Computed values

non-crystalline InGaZnO4, O atom (bonded to 1 In, 1 Ga and 1 Zn; 3.88 Å from the defect) at an O vacancy holding one H (charge +1; as H on metal; the missing O was bonded to 2 In, 1 Ga and 1 Zn; nearest metals In at 2.0 Å, Zn at 2.1 Å, Ga at 2.2 Å, In at 2.8 Å and Zn at 3.2 Å)
functional: r²SCAN
remark: not checked against measurements; a learned potential made the glass; without the cell's charged background, about 0.2 eV higher per unit of positive charge; with the core hole its sign may differ
O 1s binding energy shift in the initial-state approximation, relative to the O mean in the pristine film: -0.23 eV
ΔEB(O 1s, initial state) with respect to the same site in the defect-free cell: 0.04 eV